DFT results

Formula  Space group  System  Functional  Work function [eV]
Ti₄InGa  C2/m  (110) surface, 11.4 Å thick layer  r2SCAN+SOC  3.26
Ca3Mg4Y2  -  (0001) film, about 10 Å thick (on the ordered crystal's own axes), with Na for the outermost Ca  PBEsol  2.77
ScAl2  P6/mmm  (11-20) surface, 11.1 Å film  LDA  4.12
TaNiGa  P-62m  (10-10) surface, 16.3 Å thick layer  r2SCAN  4.29